DFT results

r²SCAN gives tetragonal Tc₂ThLi₂O₇ (I4/mmm) a net magnetization of 0.00 μB per atom. r²SCAN predicts that orthorhombic MnTaB₃ (Cmcm) has a heat of formation of -0.63 eV per atom. In experiments on AlP (sphalerite, F-43m), the band gap is 2.5 eV (298 K). HSE gives AlP (Cmc21) a theoretical Eg of 2.59 eV. r²SCAN+rVV10 gives CsAgF5 (P4/nmm) a mass density of 4.38 g/cm^3, a decomposition energy ΔEd (compound minus competing phases) of 34 meV/atom and an atomization energy per atom of 2.89 eV per atom. HSEsol predicts that Ti3Se3SCl4 (P1) has a theoretical Eg of 0.82 eV. HSE predicts that tetragonal Be₂ZnN₂ (I-4m2) has a theoretical Eg of 2.86 eV. r²SCAN+U predicts that Ni4Mn5O14 (P-1) has a mass density of 5.47 g/cm^3 and a decomposition energy ΔEd (compound minus competing phases) of 29 meV/atom. r²SCAN+D4 gives triclinic AlHg₃Cl₄ (P-1) a mass density of 5.87 g/cm^3 and a decomposition energy ΔEd (compound minus competing phases) of 2 meV/atom. r²SCAN predicts that monoclinic NbHfLuO₆ (Pc) has a net magnetization of 0.00 μB per atom. r²SCAN predicts that tetragonal AlNi₆Ti (P4/mmm) has a heat of formation of -0.36 eV per atom. r²SCAN+rVV10 predicts that monoclinic PbNa₃Cl₆ (P2₁/c) has a theoretical smallest valence-to-conduction band separation at the same k-point of 1.36 eV. r²SCAN predicts that YNiBC (P4/nmm) has a V/N of 12.0 Å³/atom.